First-principles data

Formula	Case	Method	Remark	Shortest Hf–O bond [angstrom]	Largest bonded Hf–O distance [angstrom]	Surface–adsorbate Hf–O bond length [angstrom]
clean monoclinic HfO2(001) surface	surface Hf atom (bonded to 5 O, and to O of the adsorbate; 1.3 Å below the adsorbate-free surface's top heavy atom) beside intact adsorbed Mo(CO)6, surface coverage 0.95 nm⁻²	r²SCAN+rVV10	the surface is metastable, as it has a lower form; a bond of the surface opens	1.99	2.20	2.09